Crystal; Case; Theory; Remark; Result
α-cristobalite SiO2(101) surface with a single-silanol density of 4.9 nm⁻²; "reaction O-Cr(C5H5)* + H2O → O-Cr(OH)* + CpH (co-reactant's ligand exchange; following O-H* + CrCp2 → O-Cr(C5H5)* + CpH; the grafted Cr is bonded to one O and one OH of the surface), 1.63 nm² cell"; transition-state theory on rev-vdW-DF2//r2SCAN+rVV10; "r2SCAN+rVV10 missed its lab check on barriers; a lower path may exist; the products lie above the transition state"; "log10(k/s⁻¹) from the adsorbed state at 300 °C 4.3; log10(k/s⁻¹) from the adsorbed state at 400 °C 5.4"
β-Si3N4(0001) with 6.0 NH2 and 6.0 NH per nm²; "reaction N-SiHCl2* + NH2 → N-SiHCl(NH2)* + Cl (ligand's substitution by a radical; following N-H* + SiHCl3 → N-SiHCl2* + HCl; the grafted Si is bonded to one NH of the surface), 1.50 nm² cell"; transition-state theory on HSE06-D3(BJ)//r2SCAN+rVV10; "not checked against measurements; a barrierless path may exist; a higher saddle may lie on the way; a lower path may exist; an electron probably moves on adsorption; its electronic state is in doubt; the surface has already gained unpaired spins"; "log10(k/s⁻¹) from the adsorbed state at 100 °C 6.0; log10(k/s⁻¹) from the adsorbed state at 200 °C 7.6; log10(k/s⁻¹) from the adsorbed state at 300 °C 8.6; log10(k/s⁻¹) from the adsorbed state at 400 °C 9.4"
otherwise chlorine-covered germanium (001)-(2×1) surface; reaction NH3(g) → NH2* + H* (dissociative adsorption) at the two atoms of one dimer (bare Ge and bare Ge), 2.56 nm² cell; transition-state theory on HSE06-D3(BJ)//r2SCAN+rVV10; r2SCAN+rVV10 missed its lab check on barriers; "log10(k/s⁻¹) from the adsorbed state at 300 °C -1.6; log10(k/s⁻¹) from the adsorbed state at 400 °C 0.5; log10(k/s⁻¹) from the adsorbed state at 500 °C 2.1"
Si(100)-(2×1) with a monolayer of hydrogen (one H on every dimerized Si); reaction Si-H* + Si3H8 → Si-SiH2(SiH3)* + SiH4 (ligand exchange on a hydrogen-ended surface), 1.18 nm² cell; transition-state theory on HSE06-D3(BJ)//r2SCAN+rVV10; not checked against measurements; "log10(k/s⁻¹) from the adsorbed state at 300 °C -7.4; log10(k/s⁻¹) from the adsorbed state at 400 °C -4.5"